[HSE06-D3(BJ)//r2SCAN+rVV10] otherwise H-covered Si(001)-2×1, reaction GeCl3* + H* → GeCl2* + HCl(g) (elimination from an adsorbed fragment; the group's Cl leaves with the other site's H) at neighbouring atoms of two dimers in one row (Ge-GeCl3 and Ge-H), 2.36 nm² cell (remark: not checked against measurements; the path ends above the lowest product, and the step's own rise may be far lower; the path's product lies well above the lowest): overall barrier height including desorption, max(E_j − E_i) over all states i and later states j = 2.41 eV
[ωB97M-V/SMD//B3LYP-D4 with no outer waters] [Hf(C2H5O2)(OH)5]²⁻ dissolved in water, octahedral, singlet, ligand bound by 1 alcohol O, protonated at alcohol O; ligand, in any protonation state: ethylene glycol: Wiberg bond index (WBI) of the Hf–O(alcohol) bond to the ligand = 0.73, smallest Hf–O(hydroxide) Wiberg bond index (WBI) = 0.55, largest Hf–hydroxide Wiberg bond order = 0.65
[LAK on r2SCAN geometries] a-InZnO (In:Zn = 5:1), O atom (bonded to 4 In; 3.26 Å from the defect) at interstitial H (charge -1; as a hydroxyl; nearest metals In at 2.6 Å, In at 2.8 Å, In at 2.8 Å, In at 2.8 Å and In at 2.8 Å) (remark: such values missed their lab check; a learned potential made the glass; it may ionize in a larger cell; metals trap two of the electrons, and in HSE06 such forms are almost never as stable as charge +1; includes a lasting rearrangement of the glass): electric quadrupole coupling constant C_Q of the O-17 nucleus = 2.37 MHz
[r2SCAN ΔSCF on r2SCAN+rVV10 geometries] monoclinic HfO2(-111) hydroxylated to 2.3 bridged and 2.3 terminal OH groups/nm², O atom (bonded to C, and to Hf of the surface; one of 3 alike) of intact adsorbed dicobalt hexacarbonyl tert-butylacetylene, adsorbate coverage of 0.76 per nm² (remark: its lab check passed, but had no case like this; less sure, as electrons probably drifted into a level that the hole pulls down): O 1s binding energy (referenced to the vacuum level of the adsorbate-free surface, calibrated to one measured line) = 539.37 eV, O 1s binding energy shift relative to the substrate peak = 4.17 eV, final-state (screening) contribution to the O 1s binding energy shift from the substrate line = 0.65 eV
[r2SCAN+rVV10] isolated (11-20)-oriented La2O3 film with 9 cation layers, taken from the hexagonal P-3m1 structure, indices in the a, b, c = 3.9, 3.9, 6.1 Å setting, adsorbate-free (remark: not checked against measurements): surface energy (mean of both faces) = 1.32 J m⁻², ΔE relative to bulk P-3m1 hexagonal phase = 377.3 meV per cation, absolute vacuum-level difference between the two surfaces = 0.00 eV
[r2SCAN+rVV10] vitreous SrTiO3, reaction Sr-O + H2 → Sr-H + H-O of one molecule with one Sr-O bond, at one 2.54 Å bond chosen for a low-lying TS, where the attacked Sr has 7 O neighbors and the leaving O has 1 Ti and 3 Sr, at 100°, 104° and 146° to the bond (remark: a learned potential made the glass; other bonds change too): ΔE_ZPE (free gas + empty glass → pre-reactive complex) = 0.15 eV
[r²SCAN] bixbyite In2O3 (Ia-3), Se on O's site, net spin 0 μB at charge +6 and 1 μB at charge +5 (remark: it has rearranged away from the named sites; one charge is never the lowest (negative U); an unsure charge correction; this method missed its lab check): (6+/5+) defect level above the top of the valence band = 0.03 eV, (6+/5+) defect level below the bottom of the conduction band = 1.64 eV
[rev-vdW-DF2] activated complex for oxygen diffusion into the (110) face of CoAl terminated by aluminum and cobalt, O coverage 4.4 nm⁻² (3 per cell), least strongly bound atom between its lowest-energy surface and subsurface (depth ≤ 2.15 Å) sites, others stay on the surface (remark: the saddle leads to a state with another adatom moved): lower of the two O vibrational frequencies perpendicular to the path (host atoms fixed) = 479 cm^-1, upper transverse-mode frequency of oxygen in the rigid-lattice approximation = 566 cm^-1
[r²SCAN] near-interface V_O–F complex for SiO2 on polar-face 4H-SiC, d = 3.1 Å into a-SiO2 from interface 1, 4H-SiC(0001) Si face / a-SiO2 (remark: one site in one model; not checked against measurements): ΔE_r for passivation at E_F = (E_c + E_v)/2 of 4H-SiC (atoms exchanged with F2 molecules, negative = exothermic) = -4.55 eV, passivation energy using HF, liberating 1/2 H2, negative when exothermic, with E_F at gap centre of 4H-SiC = -1.73 eV
[TASK] near-interface S vacancy complexed with 2 F atoms at a-HfO2/monolayer MoS2, z = 1.5 Å into the MoS2 monolayer, with z = 0 at interface 1 (remark: one site in one model; the same calculation in HSE06 missed its lab check): (0/-1) charge transition level above the VBM of monolayer MoS2 = 1.51 eV
[harmonic transition-state theory on RPBE//rev-vdW-DF2] reaction Al(C2H5)(EtCp)* → Al(C2H5)* + (EtCp)* on Al-terminated Ni2Al3(10-11) (remark: the saddle has no imaginary mode on a rigid slab; the barrier may be too low, as DFT didn't follow the whole path): 300 °C reverse rate constant per site at unit coverages, log10(k/s⁻¹) = 6.5
[r2SCAN with HSE06 band edges] Zn4SeS3 (P-43m), Cr on Zn's site, an ordered alloy (remark: less sure for a partly filled d or f shell; a charge may not be stable; the host's gap may be too narrow; this method missed its lab check): (2+/+) defect level above the top of the valence band = 0.23 eV, (2+/+) defect level below the bottom of the conduction band = 2.81 eV